We ran DD-PBE0 on HSE06 geometries on the B–Sc complex (BC–ScSi) in 4H-SiC (4H polytype, charge -1, spin 1/2, on the hexagonal site of C and the quasi-cubic site of Si, about Cs symmetry, nucleus: Si with 3 C at 1.88 to 1.89 Å and 1 B at 1.91 Å, 1.91 Å from the atom with the most spin) (remark: the isotropic part lacks core polarization) and found that its isotropic ²⁹Si hyperfine coupling a is 27.6 MHz and its axial ²⁹Si hyperfine coupling b (A∥ = a + 2b) is -2.29 MHz.
When Ga on Si's site next to interstitial Cr in diamond cubic Si (space group Fd-3m) (charge 0, spin 5/2, about C3v symmetry, nucleus: Si with 4 Si at 2.32 to 2.35 Å, 4.82 Å from the atom with the most spin, mean of 3 alike) is calculated with PBEsol on HSE06 geometries (remark: the isotropic part lacks core polarization), the isotropic ²⁹Si hyperfine coupling a is -6.16 MHz and the axial ²⁹Si hyperfine coupling b (A∥ = a + 2b) is -0.59 MHz.